Simulation summary

[LAK] ordered Zr0.5Ti1.5Pd [Amm2, #38] (remark: doubtful: it includes the strain energy of another functional's geometry): Zr2Pd–Ti2Pd mixing energy (I4/mmm endmembers as reference) = 30.41 meV/atom